Simulation summary

## monoclinic Cl6HfHg3S2 (P2_1/c, no. 14)
r²SCAN+rVV10 results
average volume of mercury atoms by Bader partitioning: 23.1 Å^3
average volume of hafnium atoms by Bader partitioning: 11.4 Å^3
average volume of sulfur atoms by Bader partitioning: 24.7 Å^3
average volume of chlorine atoms by Bader partitioning: 29.4 Å^3

## monoclinic MnMo2S4 (C2/m, no. 12)
r2SCAN results
average volume of manganese atoms by Bader partitioning: 10.9 Å^3
average volume of molybdenum atoms by Bader partitioning: 12.9 Å^3
average volume of sulfur atoms by Bader partitioning: 20.8 Å^3

## trigonal O8P2Tl3Y (P-3m1, no. 164)
r2SCAN results
average volume of thallium atoms by Bader partitioning: 27.6 Å^3
average volume of yttrium atoms by Bader partitioning: 12.3 Å^3
average volume of phosphorus atoms by Bader partitioning: 2.7 Å^3
average volume of oxygen atoms by Bader partitioning: 15.7 Å^3

## Ba3In2(AsO4)4 (P21/c)
r2SCAN results
average volume of barium atoms by Bader partitioning: 24.9 Å^3
average volume of indium atoms by Bader partitioning: 11.7 Å^3
average volume of arsenic atoms by Bader partitioning: 7.7 Å^3
average volume of oxygen atoms by Bader partitioning: 15.4 Å^3

## trigonal copper(I) phosphate (P-3m1, no. 164)
r2SCAN results
average volume of copper atoms by Bader partitioning: 12.0 Å^3
average volume of phosphorus atoms by Bader partitioning: 2.8 Å^3
average volume of oxygen atoms by Bader partitioning: 13.0 Å^3

## monoclinic Cr3S6Tl2 (C2/m, no. 12)
r2SCAN results
average volume of thallium atoms by Bader partitioning: 27.6 Å^3
average volume of chromium atoms by Bader partitioning: 9.7 Å^3
average volume of sulfur atoms by Bader partitioning: 24.4 Å^3

## NaSn2(PO4)3 (R-3c)
r2SCAN results
average volume of sodium atoms by Bader partitioning: 9.4 Å^3
average volume of tin atoms by Bader partitioning: 9.3 Å^3
average volume of phosphorus atoms by Bader partitioning: 2.7 Å^3
average volume of oxygen atoms by Bader partitioning: 16.7 Å^3

## Ta3Pt (Pm-3n)
r2SCAN results
average volume of tantalum atoms by Bader partitioning: 15.4 Å^3
average volume of platinum atoms by Bader partitioning: 22.7 Å^3